Computed values

DFT-PBE gives a neutral F vacancy (site 3 of 3) in MgMn₃F₈ in #71 (24-atom cell) (remark: doubtful) a net spin magnetic moment per cell of 10.95 μ_B.
r2SCAN+D3(BJ)-ATM gives a neutral Al vacancy in Ga₂Al₂SnO₈ in #12 (39-atom cell) a net spin magnetic moment per cell of 3 μ_B and a maximum local spin moment of 0.624 μ_B.
PBE+D3 predicts that a neutral I-on-Te antisite in BiTeI in #156 (27-atom cell) (remark: doubtful) has a net spin magnetic moment per cell of 0.236 μ_B and a maximum local spin moment of 0.053 μ_B.
DFT (LDA) predicts that substitutional N on the O site (3-fold site) in high-temperature clinoenstatite (MgSiO₃) (4.17% N) has a net spin magnetic moment per cell of 1 μ_B and a maximum local spin moment of 0.818 μ_B.
DFT-HSE06 gives a neutral Ge vacancy (next to 2 Ge and 2 Si) in Ge₅Si in #8 (30-atom cell) (remark: doubtful) a net spin magnetic moment per cell of 0.251 μ_B and a maximum local spin moment of 0.057 μ_B.
DFT-PBE gives a neutral Si vacancy (site 10 of 11) in GeSi₁₁ in #156 (36-atom cell) (remark: doubtful) a net spin magnetic moment per cell of 0.123 μ_B and a maximum local spin moment of 0.024 μ_B.
DFT-PBE gives a neutral N vacancy (site 2 of 6) in In₃Ga₂AlN₆ in #156 (36-atom cell) (remark: doubtful) a net spin magnetic moment per cell of 0.110 μ_B and a maximum local spin moment of 0.006 μ_B.
rev-vdW-DF2 predicts that a neutral B vacancy (site 1 of 2) in BN in #187 (48-atom cell) has a net spin magnetic moment per cell of 2.999 μ_B and a maximum local spin moment of 0.553 μ_B.
DFT-r2SCAN gives a neutral Sc vacancy in Ga₂ScInO₆ in #146 (40-atom cell) a net spin magnetic moment per cell of 3 μ_B and a maximum local spin moment of 0.503 μ_B.
DFT-PBE predicts that substitutional Mg on the Sn site in ordered Sn₀.₁₂₅Si₀.₃₇₅Ge₀.₅ in #215 (1 in 4) (remark: doubtful: the moment doesn't fit the electron count, so bands are partly filled on this k-mesh) has a net spin magnetic moment per cell of 0.889 μ_B and a maximum local spin moment of 0.032 μ_B.
DFT-PBEsol gives a neutral H interstitial in LiSi2N3 in Cmc21 (36-atom cell) a net spin magnetic moment per cell of 1 μ_B and a maximum local spin moment of 0.058 μ_B.
DFT-HSE06 gives Ge substituting for P in Al4P3N in P-43m (1 in 12) (remark: doubtful) a net spin magnetic moment per cell of 0.999 μ_B.
AM05 gives a neutral Al vacancy (site 2 of 3) in InAl₅N₆ in #146 (24-atom cell) (remark: doubtful) a net spin magnetic moment per cell of 0.444 μ_B and a maximum local spin moment of 0.100 μ_B.
DFT-r2SCAN predicts that a neutral Si vacancy in β-Si₃N₄ in #176 (42-atom cell) has a net spin magnetic moment per cell of 4 μ_B and a maximum local spin moment of 0.680 μ_B.
vdW-DF-cx gives substitutional Bi on the Zr site in Ruddlesden-Popper Ba₂ZrO₄ in #139 (1 in 5) a net spin magnetic moment per cell of 1 μ_B and a maximum local spin moment of 0.186 μ_B.
DFT-PBE predicts that Ti substituting for Na in C15 NaPt2 in Fd-3m (1 in 8) (remark: doubtful) has a net spin magnetic moment per cell of 0.400 μ_B and a maximum local spin moment of 0.343 μ_B.